r²SCAN predicts that intermetallic Ba$_2$MgCu$_2$ (P4/mbm) has a volume of 30.6 Å³ per atom.
r2SCAN+U+rVV10 gives KCu2TcCl8 (P-1) a formation energy of -1.08 eV per atom.
r2SCAN+rVV10 shifted to the HSE06 gap predicts that C32H30O8S2 (P-1) has a refractive index at 589 nm (at 20° from c) of 1.57, a refractive index at 589 nm (at 34° from a) of 1.63 and a refractive index at 589 nm (at 42° from b) of 2.59.
r²SCAN gives intermetallic Ca$_2$Ir$_2$InSn$_3$ (Cm) an elastic constant (C44) of 73.6 GPa, an elastic constant (C55) of 44.7 GPa, an elastic constant (C66) of 36.2 GPa, an elastic constant (C15) of 0.8 GPa, an elastic constant (C25) of 1.0 GPa and an elastic constant (C35) of 0.3 GPa.
HSE06 gives Ca$_3$SnBr$_8$ (calcium tin bromide) (R$\bar{3}$m) a calculated band gap of 3.05 eV.
r2SCAN+rVV10 gives Ni2ZrTe3 (P21/m) a field gradient Vzz (Zr) of 4.92 ×10²¹ V/m², a field gradient's asymmetry (Zr) of 0.72, a quadrupole coupling size (Zr) of 20.9 MHz and a highest NQR line (Zr) of 5.80 MHz.
r²SCAN predicts that La2Rh3AgSn4 (P-4m2) has a width of hyperbolic range of 0.00 eV and a mean interband ε2 from 800 to 2500 nm of 32.
r²SCAN gives CaMg14ZnO16 (Pmmm) a hole mass (along b) of 0.85 m_e and a hole mass (along a) of 0.88 m_e.